First-principles data

Crystal	Symmetry	Theory	Result
GaAl3P2Sb2	Cm	PBEsol	mh* (harmonic average over directions) 0.188 m₀
C7H8N4Se	P21	r²SCAN+D3(BJ)	calculated band gap 2.41 eV